Simulation summary

Q: What does r2SCAN+rVV10 shifted to the HSE06 gap give for silver aluminum selenide in No. 84?
A: The refractive index in the long-wavelength limit is 2.23, the electronic dielectric constant is 4.95, the n at 589 nm is 2.33, the Δn (long-wavelength limit) is 0.051, the birefringence at 589 nm is 0.065 and the Abbe number is 17.
When AgAlSe2 (chalcopyrite, I-42d) is measured, the refractive index is 2.47.

Q: What does r2SCAN+rVV10 shifted to the HSE06 gap give for C<sub>10</sub>H<sub>14</sub>O in No. 36?
A: The refractive index in the long-wavelength limit is 1.66, the electronic dielectric constant is 2.74, the n at 589 nm is 1.67, the Δn (long-wavelength limit) is 0.027, the birefringence at 589 nm is 0.029 and the Abbe number is 65.

Task: estimate the r2SCAN+U shifted to the HSE06 gap result for CeCs<sub>3</sub>F<sub>6</sub> in No. 225.
Answer: refractive index in the long-wavelength limit 1.46, electronic dielectric constant 2.13, n at 589 nm 1.47, Abbe number 71, threshold energy for direct absorption of 1 per micrometer 5.06 eV and calculated offset of the absorption onset above the band gap 2.07 eV

Task: estimate the r2SCAN shifted to the HSE06 gap + spin-orbit coupling result for BiNaRb<sub>2</sub>Cl<sub>6</sub> in No. 14.
Answer: refractive index in the long-wavelength limit 1.81, electronic dielectric constant 3.29, n at 589 nm 1.88, Δn (long-wavelength limit) 0.006, birefringence at 589 nm 0.007 and Abbe number 17

Task: estimate the r2SCAN shifted to the HSE06 gap + spin-orbit coupling result for ytterbium(II) borohydride in No. 70.
Answer: refractive index in the long-wavelength limit 1.85, electronic dielectric constant 3.43, n at 589 nm 2.03, Δn (long-wavelength limit) 0.078, birefringence at 589 nm 0.146 and threshold energy for direct absorption of 1 per micrometer 2.30 eV

Task: estimate the r2SCAN shifted to the HSE06 gap result for RbAlTi3O8 in Cm.
Answer: refractive index in the long-wavelength limit 2.12, electronic dielectric constant 4.48, n at 589 nm 2.18, Δn (long-wavelength limit) 0.137, birefringence at 589 nm 0.152 and Abbe number 24

Q: What does r2SCAN shifted to the HSE06 gap give for CrScLa<sub>2</sub>Se<sub>6</sub> in No. 14?
A: The refractive index in the long-wavelength limit is 3.01, the electronic dielectric constant is 9.07, the n at 589 nm is 3.30, the Δn (long-wavelength limit) is 0.114, the birefringence at 589 nm is 0.171 and the threshold energy for direct absorption of 1 per micrometer is 1.42 eV.

Q: What does r2SCAN+rVV10 shifted to the HSE06 gap give for CH7N3O4S in P21/c?
A: The refractive index in the long-wavelength limit is 1.59, the electronic dielectric constant is 2.53, the n at 589 nm is 1.60, the Δn (long-wavelength limit) is 0.070, the birefringence at 589 nm is 0.074 and the Abbe number is 63.